Calculated properties

Compound, Symmetry, System, Method, Result
LaCuO₃, "R3̄c, #167", "substitutional mercury impurity at the copper site, 1 in 8", r2SCAN meta-GGA, cell length a 5.568 Å; unit-cell parameter c 13.28 Å; average bond length at the dopant site (6 nearest neighbors) 2.166 Å; lattice volume change on a per-atom basis 3.841 %
Ba3NiO4, R-3c, "Mn substituting for Ni, 1 in 4", r2SCAN meta-GGA, cell length a 7.866 Å; unit-cell parameter c 16.63 Å; average bond length at the dopant site (3 nearest neighbors) 1.911 Å; lattice volume change on a per-atom basis 0.742 %
Ti₃Au₄Al, "I4/mmm, #139", -, GGA-PBEsol, cell length a 4.404 Å; unit-cell parameter c 13.57 Å; ρ 12.09 g/cc; mean nearest-neighbor separation 2.743 Å; smallest interatomic separation 2.728 Å
Y₃PBi₂, "P3̄m1, #164", -, r2SCAN meta-GGA, cell length a 4.282 Å; unit-cell parameter c 10.72 Å
La₂RhIn₈, "Cmmm, #65", "substitutional tin impurity at the indium site (site 1 of 3), 1 in 24", r2SCAN meta-GGA, cell length a 6.680 Å; b 6.703 Å; unit-cell parameter c 12.39 Å; average bond length at the dopant site (12 nearest neighbors) 3.371 Å; lattice volume change on a per-atom basis 0.055 %
CTAS (Ca₃Al₃Si₂TaO₁₄), -, "substitutional cadmium impurity at the aluminum site, 1 in 9", HSE06 hybrid DFT, cell length a 8.089 Å; unit-cell parameter c 4.956 Å; average bond length at the dopant site (4 nearest neighbors) 2.114 Å; lattice volume change on a per-atom basis 2.185 %
cadmium diarsenide, "I4₁22, #98", "substitutional zinc impurity at the arsenic site, 1 in 16", r2SCAN meta-GGA, cell length a 8.065 Å; unit-cell parameter c 4.751 Å; average bond length at the dopant site (4 nearest neighbors) 2.700 Å; lattice volume change on a per-atom basis 1.238 %
Au3Cu, I4/mmm, -, r2SCAN meta-GGA, cell length a 4.004 Å; unit-cell parameter c 16.11 Å; ρ 16.83 g/cc; mean nearest-neighbor separation 2.827 Å; smallest interatomic separation 2.823 Å